DFT results

formula  space group  system  method  relative volume variation [%]
KBiNb₂O₆ (potassium bismuth niobium oxide)  P4/mmm  at 5 GPa  GGA-PBE  -2.625